Simulation summary

cubic Nb [Im-3m], vacancy-trapped nitrogen, equilibrated vacancies, P_NH3 = P_H2 = 1 bar, provided no compound phase forms by r2SCAN (remark: not checked against measurements) → base-10 logarithm of the solid solubility of nitrogen at 100 °C in atoms per matrix atom -2.3
cubic Fe [Im-3m], nitrogen interstitial, FM, at 1 bar N2, compound formation neglected by RPBE (remark: this method missed its lab check on heats of solution) → base-10 logarithm of the solid solubility of nitrogen at 100 °C in atoms per matrix atom -8.3, base-10 logarithm of the solid solubility of nitrogen at 400 °C in atoms per matrix atom -6.3, base-10 logarithm of the solid solubility of nitrogen at 800 °C in atoms per matrix atom -5.4
cubic Mo [Im-3m], vacancy-trapped nitrogen, equilibrated vacancies, P_N2 = 1 bar, provided no compound phase forms by PBEsol on rescaled r²SCAN geometries (remark: not checked against measurements) → base-10 logarithm of the solid solubility of nitrogen at 100 °C in atoms per matrix atom -21.5, base-10 logarithm of the solid solubility of nitrogen at 400 °C in atoms per matrix atom -13.6, base-10 logarithm of the solid solubility of nitrogen at 800 °C in atoms per matrix atom -9.8
cubic AlNi [Pm-3m], nitrogen interstitial, at 1 bar N2, assuming no compound formation by PBEsol on rescaled r²SCAN geometries (remark: not checked against measurements) → base-10 logarithm of the solid solubility of nitrogen at 100 °C in atoms per matrix atom -21.7, base-10 logarithm of the solid solubility of nitrogen at 400 °C in atoms per matrix atom -13.9, base-10 logarithm of the solid solubility of nitrogen at 800 °C in atoms per matrix atom -10.2
hexagonal Hf [P6_3/mmc], nitrogen interstitial, NH3 and H2 partial pressures of 1 bar each, compound formation neglected by r2SCAN (remark: this method missed its lab check on heats of solution; beyond the dilute limit, so only a formal value) → base-10 logarithm of the solid solubility of nitrogen at 100 °C in atoms per matrix atom 50.6, base-10 logarithm of the solid solubility of nitrogen at 400 °C in atoms per matrix atom 28.6, base-10 logarithm of the solid solubility of nitrogen at 800 °C in atoms per matrix atom 18.6
hexagonal Pd2Si [P-62m], nitrogen interstitial, NH3 and H2 partial pressures of 1 bar each, compound formation neglected by r²SCAN+rVV10 on rescaled r²SCAN geometries (remark: not checked against measurements) → base-10 logarithm of the solid solubility of nitrogen at 100 °C in atoms per matrix atom -32.9, base-10 logarithm of the solid solubility of nitrogen at 400 °C in atoms per matrix atom -17.7, base-10 logarithm of the solid solubility of nitrogen at 800 °C in atoms per matrix atom -10.4
Pt [Fm-3m], interstitial N, under 1 bar of N2, if no compound forms by RPBE on rescaled r²SCAN geometries (remark: the same calculation in r2SCAN missed its lab check on heats of solution; run without spin, though r2SCAN would give the crystal moments) → base-10 logarithm of the solid solubility of nitrogen at 100 °C in atoms per matrix atom -35.6, base-10 logarithm of the solid solubility of nitrogen at 400 °C in atoms per matrix atom -21.7, base-10 logarithm of the solid solubility of nitrogen at 800 °C in atoms per matrix atom -15.2
cubic ScAl3 [Pm-3m], nitrogen interstitial, NH3 and H2 partial pressures of 1 bar each, compound formation neglected by PBEsol on rescaled r²SCAN geometries (remark: not checked against measurements; beyond the dilute limit, so only a formal value) → base-10 logarithm of the solid solubility of nitrogen at 100 °C in atoms per matrix atom -1.2, base-10 logarithm of the solid solubility of nitrogen at 400 °C in atoms per matrix atom -0.1, base-10 logarithm of the solid solubility of nitrogen at 800 °C in atoms per matrix atom 0.6
hexagonal Ti [P6_3/mmc], nitrogen interstitial, at 1 bar N2, assuming no compound formation by r²SCAN+rVV10 on rescaled r²SCAN geometries (remark: the same calculation in r2SCAN missed its lab check on heats of solution; beyond the dilute limit, so only a formal value) → base-10 logarithm of the solid solubility of nitrogen at 100 °C in atoms per matrix atom 54.5, base-10 logarithm of the solid solubility of nitrogen at 400 °C in atoms per matrix atom 28.2, base-10 logarithm of the solid solubility of nitrogen at 800 °C in atoms per matrix atom 16.1
cubic W [Im-3m], nitrogen interstitial, NH3 and H2 partial pressures of 1 bar each, compound formation neglected by r²SCAN+rVV10 on rescaled r²SCAN geometries (remark: the same calculation in r2SCAN missed its lab check on heats of solution) → base-10 logarithm of the solid solubility of nitrogen at 100 °C in atoms per matrix atom -26.2, base-10 logarithm of the solid solubility of nitrogen at 400 °C in atoms per matrix atom -13.7, base-10 logarithm of the solid solubility of nitrogen at 800 °C in atoms per matrix atom -7.7
hexagonal Zr [P6_3/mmc], vacancy-trapped nitrogen, equilibrated vacancies, P_NH3 = P_H2 = 1 bar, provided no compound phase forms by RPBE on rescaled r²SCAN geometries (remark: not checked against measurements; a site further from the vacancy may bind it more; beyond the dilute limit, so only a formal value) → base-10 logarithm of the solid solubility of nitrogen at 100 °C in atoms per matrix atom 6.9, base-10 logarithm of the solid solubility of nitrogen at 400 °C in atoms per matrix atom 4.8, base-10 logarithm of the solid solubility of nitrogen at 800 °C in atoms per matrix atom 4.0
Rh [Fm-3m], N trapped at a vacancy, vacancies in equilibrium, under 1 bar of N2, if no compound forms by r²SCAN+rVV10 on rescaled r²SCAN geometries (remark: not checked against measurements) → base-10 logarithm of the solid solubility of nitrogen at 100 °C in atoms per matrix atom -40.6, base-10 logarithm of the solid solubility of nitrogen at 400 °C in atoms per matrix atom -24.1, base-10 logarithm of the solid solubility of nitrogen at 800 °C in atoms per matrix atom -16.4
cubic Al2Pt [Fm-3m], nitrogen interstitial, at 1 bar N2, assuming no compound formation by r²SCAN+rVV10 on rescaled r²SCAN geometries (remark: not checked against measurements; a lower, broken-up form of the interstitial isn't counted) → base-10 logarithm of the solid solubility of nitrogen at 100 °C in atoms per matrix atom -18.9, base-10 logarithm of the solid solubility of nitrogen at 400 °C in atoms per matrix atom -12.3, base-10 logarithm of the solid solubility of nitrogen at 800 °C in atoms per matrix atom -9.1
V [Im-3m], N trapped at a vacancy, vacancies in equilibrium, under 1 bar of N2, if no compound forms by r2SCAN (remark: not checked against measurements; run without spin, though r2SCAN would give the crystal moments; a site further from the vacancy may bind it more; beyond the dilute limit, so only a formal value) → base-10 logarithm of the solid solubility of nitrogen at 100 °C in atoms per matrix atom 3.3, base-10 logarithm of the solid solubility of nitrogen at 400 °C in atoms per matrix atom 0.1, base-10 logarithm of the solid solubility of nitrogen at 800 °C in atoms per matrix atom -1.3
hexagonal Ru [P6_3/mmc], vacancy-trapped nitrogen, equilibrated vacancies, P_NH3 = P_H2 = 1 bar, provided no compound phase forms by PBEsol on rescaled r²SCAN geometries (remark: not checked against measurements) → base-10 logarithm of the solid solubility of nitrogen at 100 °C in atoms per matrix atom -55.8, base-10 logarithm of the solid solubility of nitrogen at 400 °C in atoms per matrix atom -30.2, base-10 logarithm of the solid solubility of nitrogen at 800 °C in atoms per matrix atom -18.1
Ni3Si [Pm-3m], interstitial N, under 1 bar each of NH3 and H2, if no compound forms by r²SCAN+rVV10 on rescaled r²SCAN geometries (remark: not checked against measurements) → base-10 logarithm of the solid solubility of nitrogen at 100 °C in atoms per matrix atom -34.6, base-10 logarithm of the solid solubility of nitrogen at 400 °C in atoms per matrix atom -19.0, base-10 logarithm of the solid solubility of nitrogen at 800 °C in atoms per matrix atom -11.6
cubic Al2Au [Fm-3m], nitrogen interstitial, at 1 bar N2, assuming no compound formation by r²SCAN+rVV10 on rescaled r²SCAN geometries (remark: not checked against measurements) → base-10 logarithm of the solid solubility of nitrogen at 100 °C in atoms per matrix atom -20.8, base-10 logarithm of the solid solubility of nitrogen at 400 °C in atoms per matrix atom -13.1, base-10 logarithm of the solid solubility of nitrogen at 800 °C in atoms per matrix atom -9.4
orthorhombic IrSi [Pnma], nitrogen interstitial, at 1 bar N2, assuming no compound formation by r²SCAN+rVV10 on rescaled r²SCAN geometries (remark: not checked against measurements) → base-10 logarithm of the solid solubility of nitrogen at 100 °C in atoms per matrix atom -27.7, base-10 logarithm of the solid solubility of nitrogen at 400 °C in atoms per matrix atom -17.6, base-10 logarithm of the solid solubility of nitrogen at 800 °C in atoms per matrix atom -12.8
tetragonal Al2Cu [I4/mcm], nitrogen interstitial, NH3 and H2 partial pressures of 1 bar each, compound formation neglected by r²SCAN+rVV10 on rescaled r²SCAN geometries (remark: not checked against measurements; beyond the dilute limit, so only a formal value) → base-10 logarithm of the solid solubility of nitrogen at 100 °C in atoms per matrix atom 12.6, base-10 logarithm of the solid solubility of nitrogen at 400 °C in atoms per matrix atom 7.3, base-10 logarithm of the solid solubility of nitrogen at 800 °C in atoms per matrix atom 5.0
cubic Al [Fm-3m], vacancy-trapped nitrogen, equilibrated vacancies, P_NH3 = P_H2 = 1 bar, provided no compound phase forms by RPBE on rescaled r²SCAN geometries (remark: not checked against measurements; a site further from the vacancy may bind it more) → base-10 logarithm of the solid solubility of nitrogen at 100 °C in atoms per matrix atom -8.0, base-10 logarithm of the solid solubility of nitrogen at 400 °C in atoms per matrix atom -3.3
cubic AlRu [Pm-3m], nitrogen interstitial, at 1 bar N2, assuming no compound formation by RPBE on rescaled r²SCAN geometries (remark: not checked against measurements) → base-10 logarithm of the solid solubility of nitrogen at 100 °C in atoms per matrix atom -18.2, base-10 logarithm of the solid solubility of nitrogen at 400 °C in atoms per matrix atom -12.0, base-10 logarithm of the solid solubility of nitrogen at 800 °C in atoms per matrix atom -9.1
hexagonal Co [P6_3/mmc], nitrogen interstitial, FM, at 1 bar N2, compound formation neglected by RPBE (remark: this method missed its lab check on heats of solution) → base-10 logarithm of the solid solubility of nitrogen at 100 °C in atoms per matrix atom -16.5, base-10 logarithm of the solid solubility of nitrogen at 400 °C in atoms per matrix atom -11.2, base-10 logarithm of the solid solubility of nitrogen at 800 °C in atoms per matrix atom -8.6